1. TaC (Fm-3m), Sb migration by the vacancy mechanism, on C's site, paired with a vacancy of C: r2SCAN meta-GGA Bader atomic charge of antimony in the transition-state configuration -0.30 e, μ(Sb) at the transition state 0 μB, saddle-point relaxation volume 24.3 Å³, shortest Sb–C separation in the transition-state geometry 2.09 Å, shortest Sb–Ta separation in the transition-state geometry 2.51 Å
2. Al₂Pt (Fm3̄m, No. 225), Sb-for-Pt substitution: r2SCAN meta-GGA Sb Bader charge -2.29 e, local magnetic moment on Sb 0 μB, Ω_rel 13.9 Å³, shortest Sb-Al interatomic distance 2.79 Å
3. substitutional Sb on the Hf site in amorphous Hf₄₁Si₁₁N₄₈, mean of the per-site values: r2SCAN meta-GGA (remark: a learned potential made the glass) net Bader charge of Sb 0.23 e, atoms-in-molecules (AIM) volume of Sb 23.8 Å³, magnetic moment of Sb 0 μB, shortest interatomic distance from Sb 2.25 Å
4. GaSb, pair made of a Sb-site vacancy and a Ga-site vacancy, charge 0, atom: Sb with 3 Ga at 2.63 to 2.65 Å, 2.3 Å from the defect: r2SCAN meta-GGA net Bader charge on Sb in the ground state -0.20 e, Bader charge difference Δq of Sb (defective minus pristine crystal) 0.11 e